1. Na2 O2 Pt1 (010) (Immm, orthorhombic), 4.6 Å film: DFT (PBE) γ_surf 0.62 J/m2
2. Fe2Ni3 (C2/m), (100) surface, 7.1 Å film: DFT (PBEsol) magnetic moment 1.53 Bohr magnetons per atom
3. Hf2Ga (I4/mcm): DFT (PBE) electronic density of states near the Fermi level (within about 0.4 eV) 0.931 states/eV per atom
4. Li1 Na1 Nb1 O6 Ta1 (R3, rhombohedral): r2SCANh (remark: doubtful: it includes the strain energy of another functional's geometry) energy of mixing ΔE_mix (reference states: NaLiNb2O6 and NaLiTa2O6, both in space group R3) 0.703 meV per atom
5. marcasite-type RuSb2 (010), 10.0 Å film: r2SCAN meta-GGA γ_surf 1.20 J/m2
6. Pt1 Si1 Ti1 (110) (F-43m, cubic), 8.3 Å film: DFT (PBE) γ_surf 2.07 J/m2
7. As1 Ga2 In1 P2 (Imm2, orthorhombic), Se dopant on an As site (Se(As)), 1 in 5: DFT (PBEsol) lattice parameter a 3.969 angstrom, b 4.040 angstrom, cell length c 17.09 angstrom, mean dopant–neighbour distance over the 4 closest atoms 2.615 angstrom, volumetric strain based on volume per atom 1.067 %
8. Ag1 Ni1 (P-6m2, hexagonal): DFT-LDA (remark: doubtful) magnetic moment 0.16 Bohr magnetons per atom